Simulation summary

| formula | space group | case | method | remark | result |
|---|---|---|---|---|---|
| AgZn$_2$GaO$_4$ | I$\bar{4}$2m | n-type conduction | r²SCAN + SOC | The undoped crystal's own electrons and holes change the coefficient by 10 μV/K or more up to 10¹⁸ per cm³ at 600 K and up to 10¹⁹ at 900 K, and the second set's often at heavier doping and lower temperature too. Those values hang on the gap, and on giving electrons and holes the same relaxation time. r2SCAN usually makes a gap too narrow. HSE06 gives these bands a gap of 1.60 eV | Seebeck coefficient (1e+18 cm⁻³ doping, 600 K) -289 uV/K; Seebeck coefficient (1e+19 cm⁻³ doping, 600 K) -186 uV/K; Seebeck coefficient (1e+20 cm⁻³ doping, 600 K) -63 uV/K |
| AsSe$_2$ | C2/m | n-type conduction | r²SCAN + SOC | The undoped crystal's own electrons and holes change the coefficient by 10 μV/K or more up to 10¹⁹ per cm³ at 900 K, and the second set's often at heavier doping and lower temperature too. Those values hang on the gap, and on giving electrons and holes the same relaxation time. r2SCAN usually makes a gap too narrow. HSE06 gives these bands a gap of 1.08 eV | Seebeck coefficient (1e+18 cm⁻³ doping, 600 K) -502 uV/K; Seebeck coefficient (1e+19 cm⁻³ doping, 600 K) -311 uV/K; Seebeck coefficient (1e+20 cm⁻³ doping, 600 K) -144 uV/K; Seebeck coefficient (1e+21 cm⁻³ doping, 600 K) -67 uV/K |
| La2Hf2O5S2 | I4/mmm | electrons | r²SCAN + SOC | - | Seebeck coefficient (1e+18 cm⁻³ doping, 600 K) -551 uV/K; Seebeck coefficient (1e+19 cm⁻³ doping, 600 K) -352 uV/K; Seebeck coefficient (1e+20 cm⁻³ doping, 600 K) -156 uV/K |
| SrCaO2 | R-3m | electrons | HSE06 + SOC | - | Seebeck coefficient (1e+18 cm⁻³ doping, 600 K) -610 uV/K; Seebeck coefficient (1e+19 cm⁻³ doping, 600 K) -412 uV/K; Seebeck coefficient (1e+20 cm⁻³ doping, 600 K) -221 uV/K; Seebeck coefficient (1e+21 cm⁻³ doping, 600 K) -72 uV/K |
| Y2Zr2O7 | Fd-3m | holes | r²SCAN + SOC | - | Seebeck coefficient (1e+18 cm⁻³ doping, 600 K) 806 uV/K; Seebeck coefficient (1e+19 cm⁻³ doping, 600 K) 607 uV/K; Seebeck coefficient (1e+20 cm⁻³ doping, 600 K) 409 uV/K; Seebeck coefficient (1e+21 cm⁻³ doping, 600 K) 211 uV/K |
| BaCaMgSbP | Cmc2$_1$ | n-type conduction | HSE06 + SOC | - | Seebeck coefficient (1e+18 cm⁻³ doping, 600 K) -489 uV/K; Seebeck coefficient (1e+19 cm⁻³ doping, 600 K) -294 uV/K; Seebeck coefficient (1e+20 cm⁻³ doping, 600 K) -123 uV/K; Seebeck coefficient (1e+21 cm⁻³ doping, 600 K) -38 uV/K |
| magnesium telluride (MgTe) | R3m | hole transport | HSE06 + SOC | - | Seebeck coefficient (1e+18 cm⁻³ doping, 600 K) 634 uV/K; Seebeck coefficient (1e+19 cm⁻³ doping, 600 K) 436 uV/K; Seebeck coefficient (1e+20 cm⁻³ doping, 600 K) 242 uV/K; Seebeck coefficient (1e+21 cm⁻³ doping, 600 K) 82 uV/K |
| PbHfS$_3$ | Pnma | hole transport | HSE06 + SOC | - | Seebeck coefficient (1e+18 cm⁻³ doping, 600 K) 611 uV/K; Seebeck coefficient (1e+19 cm⁻³ doping, 600 K) 413 uV/K; Seebeck coefficient (1e+20 cm⁻³ doping, 600 K) 224 uV/K; Seebeck coefficient (1e+21 cm⁻³ doping, 600 K) 70 uV/K |
| CaSn$_5$Te$_6$ | C2/m | n-type conduction | HSE06 + SOC | - | Seebeck coefficient (1e+18 cm⁻³ doping, 600 K) -507 uV/K; Seebeck coefficient (1e+19 cm⁻³ doping, 600 K) -336 uV/K; Seebeck coefficient (1e+20 cm⁻³ doping, 600 K) -192 uV/K; Seebeck coefficient (1e+21 cm⁻³ doping, 600 K) -70 uV/K |
| tricalcium aluminate (Ca$_3$Al$_2$O$_6$) | I4/mmm | hole transport | r²SCAN + SOC | - | Seebeck coefficient (1e+18 cm⁻³ doping, 600 K) 619 uV/K; Seebeck coefficient (1e+19 cm⁻³ doping, 600 K) 421 uV/K; Seebeck coefficient (1e+20 cm⁻³ doping, 600 K) 225 uV/K; Seebeck coefficient (1e+21 cm⁻³ doping, 600 K) 81 uV/K |
| AgVOF$_4$ | P2$_1$/c | hole transport | HSE06 + SOC | The holes are so heavy that they may hop rather than move in bands, which the calculation assumes | Seebeck coefficient (1e+18 cm⁻³ doping, 600 K) 785 uV/K; Seebeck coefficient (1e+19 cm⁻³ doping, 600 K) 587 uV/K; Seebeck coefficient (1e+20 cm⁻³ doping, 600 K) 388 uV/K; Seebeck coefficient (1e+21 cm⁻³ doping, 600 K) 187 uV/K |
| NaPb$_2$IO$_6$ | P2$_1$/c | hole transport | r²SCAN + SOC | - | Seebeck coefficient (1e+18 cm⁻³ doping, 600 K) 769 uV/K; Seebeck coefficient (1e+19 cm⁻³ doping, 600 K) 570 uV/K; Seebeck coefficient (1e+20 cm⁻³ doping, 600 K) 372 uV/K; Seebeck coefficient (1e+21 cm⁻³ doping, 600 K) 177 uV/K |